Computed values

- pristine CoSi2(111) terminated by a complete Si–Co–Si triple layer, surface Co atom (bonded to 7 Si, and to S of the adsorbate; 0.7 Å below the adsorbate-free surface's top heavy atom) beside reacted COS (split into CO (on Co) and S (on Co and Si)), 0.91 nm⁻² coverage: r2SCAN+rVV10 (remark: other products may be lower) shortest bond length Co-Si 2.26 Å, longest bond length Co-Si 2.38 Å, bond length Co-S (to the adsorbate) 2.27 Å